Calculated properties

With r²SCAN+rVV10, we obtain for a-Si₁₉.₇La₁₂.₂Zr₇.₅O₃₇N₂₃.₇ (remark: a learned potential made the glass; this method failed its lab check; its conductivities tend to be low) a Allen-Feldman thermal conductivity (100 K) of 0.343 W/(m K), a Allen-Feldman thermal conductivity (150 K) of 0.473 W/(m K), a Allen-Feldman thermal conductivity (200 K) of 0.568 W/(m K), a Allen-Feldman thermal conductivity (250 K) of 0.636 W/(m K), a Allen-Feldman thermal conductivity (400 K) of 0.754 W/(m K) and a Allen-Feldman thermal conductivity (500 K) of 0.794 W/(m K).
Calculations on a-SiC₀.₄₉₃ (mass density 2.352 g cm⁻³) with r²SCAN+rVV10 (remark: a learned potential made the glass) yield a harmonic heat capacity (100 K) of 0.229 J/(g K), a harmonic heat capacity (150 K) of 0.405 J/(g K), a harmonic heat capacity (200 K) of 0.552 J/(g K), a harmonic heat capacity (250 K) of 0.667 J/(g K), a harmonic heat capacity (300 K) of 0.754 J/(g K) and a harmonic heat capacity (400 K) of 0.870 J/(g K).